[ωB97M-V/SMD//B3LYP-D4] the first intermediate in the aqueous cleavage of the Si-N bond of Si(NH2)(OH)2-NH2 (a cluster model of silicon nitride) by HF with H3PO4, 3 further explicit waters, etchant at 1 mol/L, its parts already together, associative path; at this point: adduct: Si(central)–N(leaving) Wiberg index = 0.47, IAO atomic charge at the Si centre = 1.85 e, q_IAO(leaving N) = -0.77 e
[ωB97M-V/SMD//B3LYP-D4] the first intermediate in the aqueous cleavage of the Si-N bond of Si(NH2)3-NH2 (a cluster model of silicon nitride) by HF, 2 further explicit waters, etchant at 1 mol/L, associative path; at this point: adduct: Si(central)–N(leaving) Wiberg index = 0.73, IAO atomic charge at the Si centre = 1.78 e, q_IAO(leaving N) = -1.01 e, WBI(Si–F, new bond) = 0.49
[ωB97M-V/SMD//B3LYP-D4] second TS of Si-N bond scission by HF in aqueous solution (Si(NH2)2(OH)-NHSiH3 cluster model of silicon nitride), 2 further explicit waters, etchant at 1 mol/L, associative path; at this point: H transfer: Si(central)–N(leaving) Wiberg index = 0.74, IAO atomic charge at the Si centre = 1.77 e, q_IAO(leaving N) = -1.19 e
[ωB97M-V/SMD//B3LYP-D4] fourth transition state in the aqueous cleavage of the Si-N bond of Si(NH2)2(OH)-NHSiH3 (a cluster model of silicon nitride) by HF2⁻, 1 further explicit water, etchant at 1 mol/L, associative path; at this point: Si-N breaks: Si(central)–N(leaving) Wiberg index = 0.22, IAO atomic charge at the Si centre = 1.80 e, q_IAO(leaving N) = -0.97 e
[ωB97M-V/SMD//B3LYP-D4] earliest transition state on the aqueous OH⁻ + N(CH3)4⁺ reaction path that cleaves the Si-N bond of the silicon nitride cluster Si(NH2)F2-NHSiH3, 3 further explicit waters, etchant at 1 mol/L, its parts already together, associative path; at this point: Si-O forms and H transfer (remark: the vibrations don't confirm a saddle): Si(central)–N(leaving) Wiberg index = 0.82, IAO atomic charge at the Si centre = 1.94 e, q_IAO(leaving N) = -1.20 e, bond order (Wiberg) of the nascent Si–O bond = 0.07
[ωB97M-V/SMD//B3LYP-D4] the second transition state in the aqueous cleavage of the Si-N bond of Si(NH2)(OH)2-NH2 (a cluster model of silicon nitride) by two HF, 3 further explicit waters, etchant at 1 mol/L, its parts already together, associative path; at this point: 2 H transfers: Si(central)–N(leaving) Wiberg index = 0.42, IAO atomic charge at the Si centre = 1.88 e, q_IAO(leaving N) = -0.77 e
[ωB97M-V/SMD//B3LYP-D4] Int-1 in the hydrolytic cleavage of the Si-N bond of the silicon nitride model SiF3-N(SiH3)2 by water in solution, 2 further explicit waters, in pure water, associative path; at this point: adduct: Si(central)–N(leaving) Wiberg index = 0.74, IAO atomic charge at the Si centre = 1.98 e, q_IAO(leaving N) = -1.33 e, WBI(Si–O, new bond) = 0.56